Simulation summary

DFT-r2SCAN run on monoclinic Ca₂YN₂ (C2/m, no. 12) finished: density of states within about 0.4 eV of the Fermi energy = 0.148 states/eV per atom, highest phonon frequency at q = 0 for the cell used in the calculation = 545.5 cm⁻¹